{"compound": "NaAuH2O2", "space_group": "Pm", "method": "SCAN", "density of states N(E) averaged over approximately EF ± 0.2 eV [states/eV per atom]": 0.106}
{"compound": "TiMg", "space_group": "R-3m", "method": "LDA", "density of states N(E) averaged over approximately EF ± 0.2 eV [states/eV per atom]": 0.690}
{"compound": "Ba1 Pt5", "space_group": "No. 191", "method": "PBEsol", "density of states N(E) averaged over approximately EF ± 0.2 eV [states/eV per atom]": 0.613}
{"compound": "rock salt mercury(II) sulfide", "method": "WC", "density of states N(E) averaged over approximately EF ± 0.2 eV [states/eV per atom]": 0.468, "average Fermi velocity [10⁵ m/s]": 5.517}
{"compound": "Ni5 Pd2 Pt1", "space_group": "No. 123", "system": "in the Mn₂PtNi₅ lattice", "method": "PBEsol", "density of states N(E) averaged over approximately EF ± 0.2 eV [states/eV per atom]": 1.515, "spin polarization around the Fermi energy [%]": -67.91, "largest atomic spin magnetic moment [Bohr magnetons]": 0.734}
{"compound": "Al3 Cu1 S3 Te2", "space_group": "No. 189", "method": "PBE", "density of states N(E) averaged over approximately EF ± 0.2 eV [states/eV per atom]": 0.218}
{"compound": "Fe1 Mn1 Ni6", "space_group": "No. 123", "system": "+2.4% uniaxial strain parallel to [001]", "method": "PBE", "density of states N(E) averaged over approximately EF ± 0.2 eV [states/eV per atom]": 0.735, "spin polarization around the Fermi energy [%]": -43.16, "largest atomic spin magnetic moment [Bohr magnetons]": 3.348, "energy relative to the unstrained structure [meV atom⁻¹]": 3.300, "uniaxial stress σ (positive in tension) [GPa]": 3.978}
{"compound": "MnCo3", "space_group": "P4/mmm", "system": "-2% biaxial strain in the (001) plane", "method": "PBEsol", "remark": "doubtful", "density of states N(E) averaged over approximately EF ± 0.2 eV [states/eV per atom]": 1.106}
{"compound": "L21 MnCo₂Sb", "method": "LAK", "remark": "doubtful", "density of states N(E) averaged over approximately EF ± 0.2 eV [states/eV per atom]": 0.181, "spin polarization around the Fermi energy [%]": 99.43}
{"compound": "C15 NbCr₂", "system": "+2% biaxial strain in (111), no Poisson relaxation", "method": "r²SCAN", "density of states N(E) averaged over approximately EF ± 0.2 eV [states/eV per atom]": 0.940}
{"compound": "Cl1 Mo1", "space_group": "No. 166", "method": "LDA", "density of states N(E) averaged over approximately EF ± 0.2 eV [states/eV per atom]": 1.021, "average Fermi velocity [10⁵ m/s]": 2.374}
{"compound": "AgAlMn2O6", "space_group": "P4/mmm", "method": "PBEsol", "remark": "doubtful", "density of states N(E) averaged over approximately EF ± 0.2 eV [states/eV per atom]": 0.192, "spin polarization around the Fermi energy [%]": 98.05}